DFT results

formula	symmetry	case	method	spread of the adsorption energy of N over BEEF-vdW's ensemble [eV]
Ba32Ga12O	P1	(001) surface	the study of adsorption in BEEF-vdW (on RPBE's structures)	0.60